Computed values

TiMo4 (space group R-3m), (10-11) surface, 11.0 Å film by HSE06 -> density of states within about 0.2 eV of the Fermi level 0.537 states/eV per atom